Simulation summary

According to rev-vdW-DF2, the reaction C<sub>2</sub>H<sub>4</sub>* + O* → CH<sub>2</sub>CH* + OH* on the Co(0001) surface (remark: this method missed its lab check) has an activation energy E<sub>a</sub> (reference: reactants adsorbed separately) of 1.14 eV.

At the HSE06 (partly with r2SCAN force constants) + T-matrix and Boltzmann transport level, an O interstitial (O<sub>i</sub>) in w-AlN (charge -2, no free-carrier scattering, averaged over directions) (remark: the same calculation in r2SCAN missed its lab check on dopants that give free carriers; the defect's scattering is probably a little low) shows a phononic thermal conductivity at 300 K with 1 × 10¹⁷ defects per cubic centimeter of 339 W/(m·K), a lattice thermal conductivity at 300 K for a defect concentration of 1 × 10¹⁸ cm⁻³ of 327 W/(m·K), a κ<sub>L</sub> at 300 K with 1 × 10¹⁹ defects/cm³ of 258 W/(m·K), a k<sub>ph</sub> (300 K, defect conc. 1e20 cm⁻³) of 118 W/(m·K) and a lattice thermal conductivity (LTC) with 1 × 10^21 defects/cm^3 at T = 300 K of 36.0 W/(m·K).

At the HSE06 on r2SCAN geometries level, a Ga atom (bonded to 4 O; 3.43 Å from the defect) at an O vacancy (charge 0; the missing O was bonded to 1 In, 1 Ga and 2 Zn; nearest metals Ga at 1.7 Å, Zn at 1.8 Å, Zn at 2.3 Å, In at 2.4 Å and Zn at 3.2 Å) in amorphous InGaZnO<sub>4</sub> (remark: such values missed their lab check; a learned potential made the glass) shows a C_Q(⁷¹Ga) of 7.7 MHz.

At the PBE0-D3(BJ)//ωB97X-D3(BJ) level, the gas-phase dissociative electron attachment e⁻ + InMe2(NHMe) → InMe(NHMe)⁻ + CH3 (remark: not checked against measurements) shows a thermochemical reaction threshold ΔE(0 K) of 1.18 eV.

At the r2SCAN with HSE06 band edges level, substitutional Ru on the Al site (Ru<sub>Al</sub>) in ordered Sc<sub>0.125</sub>Al<sub>0.875</sub>N in Cm, no. 8 (an ordered alloy, on the 2a site with 4 N neighbours at a mean 1.91 Å) (remark: a charge may not be stable) shows a q<sub>min</sub> (lowest stable charge state) of -3 e.

According to PBEsol ΔSCF on r2SCAN geometries, Na on Ca's site in CaF2 in Fm-3m (charge -1, atom: F with 3 Ca at 2.30 Å and 1 Na at 2.43 Å, 2.4 Å from the defect) (remark: such values missed their lab check, which had only other elements) has a F 1s core-level shift relative to the perfect crystal of -0.86 eV.

At the ωB97X-D3(BJ) level, gaseous AlCpCl2⁻ (doublet, rearranged, anion of: dichloro(cyclopentadienyl)aluminium) shows a d<sub>min</sub>(Al–C) of 2.088 Å and a d<sub>min</sub>(Al–Cl) of 2.211 Å.

According to HISS, the Ni–S complex (Ni<sub>i</sub>–S<sub>Si</sub>) in c-Si (net spin 1 μB at charge +1 and 0 μB at charge 0, in a metastable form at charge +1) (remark: it has rearranged away from the named sites; such values missed their lab check) has a photon energy of vertical emission on electron capture at charge +1, if radiative of 0.36 eV, an E<sub>abs</sub> for electron photoemission to the conduction band from q = 0 (vertical) of 0.89 eV, a vertical transition energy for radiative hole capture, initial charge state 0 of 0.53 eV and a vertical photoionization energy for hole emission from charge state +1 of 1.06 eV.

At the r2SCAN+rVV10 level, initially bare amorphous HfO2, after adsorbing 5.0 HCl per nm² (1.20 nm² cell) (remark: a rebuilt layer, which a real surface needn't reach; one patch of a glass that a learned potential made) shows a broken backbonds per supercell of 5.

At the HSE06 level, wurtzite-structure AlN with an overall cation-site B fraction of 25% and the dopants filling adjacent cation layers along c in turn (stress-free, Al36B12N48 cell, single domain) (remark: not checked against measurements) shows a stress-form piezoelectric constant (e33) of 1.40 C m⁻², a stress-form piezoelectric constant (e31) of -0.44 C m⁻², a stress-form piezoelectric constant (e15) of -0.38 C m⁻² and an e<sub>31</sub>,eff of a substrate-clamped thin film of -0.83 C m⁻².

According to r2SCAN, Ru in P63/mmc (under a constant hydrostatic tension of 2 GPa, in tension along [2-1-10], other stresses relaxed, stress and strain counted from the hydrostatic state) has a smallest Christoffel matrix eigenvalue ρv² over all directions at 10% tensile strain of 60.7 GPa.

At the CCSD(T)//ωB97X-D3(BJ) level, the gas-phase ion-pair formation e⁻ + SnMeI3 → SnI3⁻ + CH3⁺ + e⁻ (remark: not checked against measurements) shows a thermochemical reaction threshold ΔE(0 K) of 8.54 eV.

According to PBE0-D3(BJ)/SMD//B3LYP-D4, Si–O bond cleavage in SiF<sub>3</sub>-OSi(OSiH<sub>3</sub>)<sub>3</sub> (a cluster model of SiO<sub>2</sub>) by HF<sub>2</sub>⁻ in aqueous solution (3 further explicit waters, etchant at 1 mol/L, associative path) (remark: this method missed its lab check; no saddle was found, so a constrained structure stands in for it) has a ΔG<sub>TS1</sub> relative to the sum of the isolated reactants (Si–F bond making, T = 25 °C) of 28.1 kJ/mol and a ΔG<sub>TS4</sub> relative to the sum of the isolated reactants (Si-O scission, T = 25 °C) of -15.5 kJ/mol.

At the RPBE//rev-vdW-DF2 level, MoOCl<sub>2</sub> on Mo(321) (remark: the same calculation in rev-vdW-DF2 missed its lab check on binding energies; some starts fell apart, so it may be short-lived) shows a free energy of adsorption with harmonic vibrational contributions at 200 °C and 10 Pa of -2.92 eV, a free energy of adsorption with harmonic vibrational contributions at 300 °C and 10 Pa of -2.62 eV and a free energy of adsorption with harmonic vibrational contributions at 400 °C and 10 Pa of -2.32 eV.

According to HSE06 on r2SCAN geometries, an O atom (of a hydroxyl; neighbours In at 2.24 Å (which has 6 O), In at 2.26 Å (6 O), In at 2.28 Å (3 O); H at 1.005 Å; 1.0 Å from the defect) at interstitial H (charge -1; as a hydroxyl; nearest metals In at 2.6 Å, Zn at 2.7 Å, In at 2.8 Å, Zn at 2.8 Å and Zn at 2.9 Å) in a-In-Zn-O (cation ratio In:Zn = 1:2) (remark: such values missed their lab check; a learned potential made the glass; metals trap two of the electrons, and in HSE06 such forms are almost never as stable as charge +1; includes a lasting rearrangement of the glass) has a C_Q (e²qQ/h) of ¹⁷O of -4.06 MHz and an EFG asymmetry parameter η of 0.27.

According to rev-vdW-DF2, HCO on CH-precovered Ir(111) (3.9 CH/nm²) (1.03 nm² cell) has a net atoms-in-molecules (AIM) charge of the adsorbate of -0.27 e, a ΔΦ<sub>ads</sub> of -0.18 eV and a wavenumber of the stiffest harmonic adsorbate mode of 2879 cm-1.